DFT results

formula; space group; case; functional; remark; result
Hf1 O4 Ti1; P-1, No. 2; oxygen vacancy defect, Wyckoff site 2i, x = 0.29, y = 0.04, z = 0.38; DD-RSH-CAM; further charges may be stable; emission maximum assuming radiative hole capture by a center of charge +1 2.90 eV
alpha-TiNI; -; substitutional sulfur on the nitrogen site, chemical potentials set by the host's decomposition products; r2SCAN+rVV10 with HSE06 band edges; further charges may be stable; formation energy for EF in the middle of the band gap 0.87 eV
Cu2 In2 S3 Se1; C2, No. 5; substitutional gadolinium on the indium site, Δμ at the growth limit of lowest defect ΔHf; r2SCAN with HSE06 band edges; -; formation energy for EF in the middle of the band gap 1.14 eV
Zn2AuTe3; Cc; 197Au Mössbauer spectrum; r2SCAN+rVV10; -; "ΔEQ(Au) 1.00 mm/s; Vzz at the Au nucleus 9.35 ×10²¹ V/m²; η of the EFG at Au 0.22"